DFT results

Task: estimate the DFT-HSE06 result for SrPbBaBN3 [I4/mmm, No. 139] (remark: doubtful: it includes the strain energy of another functional's geometry).
Answer: Sr2BaBN3–Pb2BaBN3 mixing energy (P4/mmm endmembers as reference) -31.02 meV per atom

Task: estimate the DFT-HSE06 result for the V4SiSb2 (101) surface [I4/mcm, No. 140] (8.4 Å thick film).
Answer: calculated Eg 0.00 eV